polar orthorhombic (Pca21) ZrO2 with Sr on 6.25% of the cation sites and compensating vacancies on 3.12% of the O sites, (001) film, 0% biaxial strain, one Zr30Sr2O62 SQS by LDA (remark: not checked against measurements) => cell length a 5.233 Å, b-axis length 5.022 Å, c lattice parameter 5.081 Å
coherent epitaxial Rh film on Au(111) by rev-vdW-DF2 (remark: the same calculation in r2SCAN+rVV10 missed its lab check on wetting) => ΔE_f (ML 1) per atom vs. unstrained bulk metal, negative for wetting 1.10 eV, layer-resolved formation energy per atom, ML 2, relative to unstrained bulk metal 0.10 eV, layer-resolved formation energy per atom, ML 3, relative to unstrained bulk metal 0.22 eV, Δγ = (E_ML/sub − E_sub − N E_bulk)/A 2.39 J m⁻², E_b(1 ML) = (E_slab + N E_atom − E_ML/slab)/N 5.01 eV, burial energy per atom of the first monolayer, below the substrate's top layer -0.53 eV
the aqueous cleavage of the Si-O bond of Si(OH)3-OAl(OH)2(H2O) (a cluster model of a silicate of Al) by OH⁻, 3 further explicit waters, etchant at 1 mol/L, an alternative to the lowest path found, associative path by ωB97M-V/C-PCM//B3LYP-D4 (remark: this method missed its lab check; the metal has fewer neighbors than in many solids, so may react far more easily than its film; the metal may hold too few waters; forms with a further bridge, which can be much lower, were left out) => ΔG‡(25 °C, largest rise from reactants or any earlier minimum) 122.4 kJ mol⁻¹
zinc-blende-type AlN alloyed with Zn and Ti at cation fractions of 8.33% and 8.33%, respectively, cell and ions relaxed to zero stress, single Al40Zn4Ti4N48 SQS cell by HSE06 on r²SCAN+rVV10 geometries (remark: not checked against measurements) => valence-band maximum relative to that of the wurtzite phase, aligned at the anions 0.29 eV, lowest unoccupied level relative to that of the wurtzite phase, aligned at the anions 0.08 eV